Fe1 Pt3 (Pm-3m), cell parameters taken from Ni<sub>3</sub>Fe | DFT-PBE | bulk elastic modulus: 808 GPa